Calculated properties

[r²SCAN+U] silver cobalt fluoride Ag7CoF12 [P-1]: magnetisation μ_0M = 0.084 T
[r²SCAN] Ti-Cu-Al compound Ti3Cu2Al [P4/mmm]: magnetisation μ_0M = 0.11 T, spin polarisation P(E_F) = 7 %
[r²SCAN] sodium uranium plutonium sulfide Na3UPu2S6 [C2/m]: magnetisation μ_0M = 0.53 T
[r²SCAN] Rh-Pt-In compound Rh2PtIn [I-4m2]: magnetisation μ_0M = 0.23 T, spin polarisation P(E_F) = 43 %
[r²SCAN] Cr-Ni-Rh compound CrNi5Rh6 [Cmmm]: magnetisation μ_0M = 0.48 T, spin polarisation P(E_F) = -57 %
[r²SCAN+U] NiB2O4 [I-42d]: magnetisation μ_0M = 0.25 T
[r²SCAN+U] sodium silver nickel oxide Na2AgNiO4 [P2/m]: magnetisation μ_0M = 0.13 T
[r²SCAN] actinium americium nitride AcAm3N4 [Cmmm]: magnetisation μ_0M = 1.56 T, spin polarisation P(E_F) = 100 %
[r²SCAN] scandium indium iridium oxide Sc2InIrO8 [Cmmm]: magnetisation μ_0M = 0.16 T, spin polarisation P(E_F) = 97 %
[r²SCAN] Hf-Fe-Co compound Hf5FeCo4 [P4/mmm]: magnetisation μ_0M = 0.30 T, spin polarisation P(E_F) = 62 %
[r²SCAN] Nb-V-Zn compound NbVZn4 [F-43m]: magnetisation μ_0M = 0.099 T, spin polarisation P(E_F) = -55 %
[r²SCAN+rVV10] Tl3Mn2PuSe6 [C2/m]: magnetisation μ_0M = 0.49 T, spin polarisation P(E_F) = 95 %